crystal & case & functional & result \\
\hline
[Mn(H$_{3}$SiO$_{4}$)(H$_{2}$O)$_{5}$]²⁺ in aqueous solution & octahedral, quintet, ligand bound by 1 O, protonated at O ×3; ligand, in any protonation state: silicate & B3LYP-D4/C-PCM with no outer waters & length of the O–H bond to the most positive H atom 0.975 Å; ZPE 454.0 kJ mol⁻¹; Mn coordination number 6 \\
[Nb(C$_{6}$H$_{4}$O$_{2}$)(C$_{6}$H$_{5}$O$_{2}$)(OH)$_{2}$(H$_{2}$O)] in water & distorted octahedral, singlet, ligand bound by 3 phenolic O, protonated at phenolic O; ligand, in any protonation state: catecholate & B3LYP-D4/C-PCM with no outer waters & length of the O–H bond to the most positive H atom 0.971 Å; ZPE 622.4 kJ mol⁻¹; Nb coordination number 6 \\
Au(C$_{2}$H$_{3}$N$_{3}$)$_{2}$(H$_{2}$O)$_{2}$³⁺ (aq) & square planar, singlet, ligand bound by 2 ring N, protonated at ring N ×2; ligand, in any protonation state: 1,2,4-triazole & B3LYP-D4/C-PCM with no outer waters & length of the O–H bond to the most positive H atom 0.980 Å; ZPE 467.3 kJ mol⁻¹; Au coordination number 4 \\
AsO(C$_{2}$H$_{3}$O$_{2}$)(OH)⁻ (aq) & trigonal pyramidal, singlet, ligand bound by 1 carboxyl O; ligand, in any protonation state: acetate & B3LYP-D4/C-PCM with no outer waters & length of the O–H bond to the most positive H atom 0.974 Å; ZPE 172.6 kJ mol⁻¹; As coordination number 3 \\
aqueous [Ti(C6H4O2)(H2O)4]⁺ & octahedral, doublet, ligand bound by 2 phenolic O; ligand, in any protonation state: catecholate & B3LYP-D4/C-PCM with no outer waters & length of the O–H bond to the most positive H atom 0.971 Å; ZPE 486.2 kJ mol⁻¹; Ti coordination number 6 \\
[Zn(C$_{6}$H$_{8}$N$_{3}$O$_{2}$)(H$_{2}$O)$_{3}$]⁺(aq) & octahedral, singlet, ligand bound by 1 amine N, 1 carboxyl O and 1 ring N, protonated at ring N; ligand, in any protonation state: L-histidinate & B3LYP-D4/C-PCM with no outer waters & length of the O–H bond to the most positive H atom 0.971 Å; ZPE 589.1 kJ mol⁻¹; Zn coordination number 6 \\